formula, symmetry, system, functional, work function [eV]
Sc4FeTe, "C2/c, no. 15", "(001) face, 5.1 Å slab", r2SCAN meta-GGA, 3.20